First-principles data

- β-Si3N4(0001) terminated with 6.0 NH2 and 6.0 NH groups per nm², reaction N-H* + Ti(OEt)4 → N-Ti(OEt)3* + EtOH (first ligand exchange), 1.50 nm² cell: r2SCAN+rVV10 length of the newly formed Ti–N bond in the product 1.90 Å